First-principles data

Ir2ZnGa in P4/mmm, (110) facet, 6.4 Å film by r2SCAN -> surface energy 1.97 J/m²